First-principles data

Within SOGGA, In₃Ga₂AsSb₄ [R3m] (-1.5% uniaxial strain along [0001]) is found to have an energy relative to the unstrained structure of 1.741 meV/atom and a σ_uniaxial (tensile > 0) of -1.174 GPa.

CaMg2Sb2 [P-3m1] (+3% biaxial strain in the (0001) plane, other dimensions held) was studied in PET-OMat-S (machine-learned potential), where its energy relative to the unstrained structure equals 15.95 meV/atom and its average in-plane stress (tensile positive) equals 2.749 GPa.

Within GFN1-xTB (tight binding), SiGe [P4₃22] (+2.4% uniaxial strain along [001], other dimensions held) is found to have an energy relative to the unstrained structure of 4.763 meV/atom and a σ_uniaxial (tensile > 0) of 2.712 GPa.

Within DFT (PBEsol), In₂AlGaP₂Sb₂ [Cm] (-0.8% biaxial strain in the (010) plane) is found to have an energy relative to the unstrained structure of 1.294 meV/atom and an average in-plane stress (tensile positive) of -0.970 GPa.

Within MEAM (force field), L12-ordered Ni₃Co (+1.6% biaxial strain in the (001) plane) is found to have an energy relative to the unstrained structure of 4.172 meV/atom and an average in-plane stress (tensile positive) of 3.721 GPa.

Sn2GeSi [Fmm2] (-1.5% biaxial strain in the (100) plane) was studied in GFN1-xTB (tight binding) (remark: doubtful: it relaxed to a cell whose proportions differ from the given one's by over 8%), where its energy relative to the unstrained structure equals 1.490 meV/atom and its average in-plane stress (tensile positive) equals -0.442 GPa.

Within r²SCAN+rVV10, Sr3PbSe4 [P4/mmm] (+0.5% biaxial strain in the (001) plane) is found to have an energy relative to the unstrained structure of 0.582 meV/atom and an average in-plane stress (tensile positive) of 0.614 GPa.

Within CHGNet 0.3.0+D3(BJ) (machine-learned potential), rhombohedral WS₂ (+3.6% uniaxial strain along [11-20]) is found to have an energy relative to the unstrained structure of 8.096 meV/atom and a σ_uniaxial (tensile > 0) of 4.378 GPa.

Within DFT (PBEsol), Mg2ZnO3 [Immm] (+1.2% shear strain between [010] and [100]) is found to have an energy relative to the unstrained structure of 0.530 meV/atom and a shearing stress of 1.483 GPa.

Within r2SCAN meta-GGA, Ba₂Ag₂S₂Se [C2/m] (+1.5% biaxial strain in the (001) plane) is found to have an energy relative to the unstrained structure of 3.578 meV/atom and an average in-plane stress (tensile positive) of 1.312 GPa.

TaNbW₂Mo₈ intermetallic [P1̄] (+1.2% biaxial strain in the (100) plane) was studied in MACE-MPA-0 (machine-learned potential), where its energy relative to the unstrained structure equals 6.378 meV/atom and its average in-plane stress (tensile positive) equals 5.170 GPa.

Within SevenNet-l3i5 (machine-learned potential), RbAg₂RhF₆ (rubidium silver rhodium fluoride) [R3̄] (+0.8% biaxial strain in the (11-20) plane) is found to have an energy relative to the unstrained structure of 0.235 meV/atom and an average in-plane stress (tensile positive) of 0.271 GPa.

Within r2SCAN meta-GGA, Pb₅SnS₅Se [P3m1] (+3.6% biaxial strain in the (0001) plane, other dimensions held) is found to have an energy relative to the unstrained structure of 23.77 meV/atom and an average in-plane stress (tensile positive) of 3.635 GPa.

VPd₇ intermetallic [I4/mmm] (+1% uniaxial strain along [110]) was studied in PET-OMAD-S (machine-learned potential), where its energy relative to the unstrained structure equals 0.896 meV/atom and its σ_uniaxial (tensile > 0) equals 1.904 GPa.

Within DFT-LDA, α-PbO [P4/nmm] (-0.8% uniaxial strain along [100]) is found to have an energy relative to the unstrained structure of 0.046 meV/atom and a σ_uniaxial (tensile > 0) of -0.088 GPa.

alpha-Ti [P63/mmc] (+1% uniaxial strain along [11-20]) was studied in GFN1-xTB (tight binding), where its energy relative to the unstrained structure equals 1.197 meV/atom and its σ_uniaxial (tensile > 0) equals 1.621 GPa.